First-principles data

| Compound | Space group | System | Theory | net magnetization [μB per atom] |
|---|---|---|---|---|
| CsTlRuBr6 | F-43m | - | TM | 0.22 |
| TiFe2In | P4/mmm | udud magnetic order | LDA | 0.00 |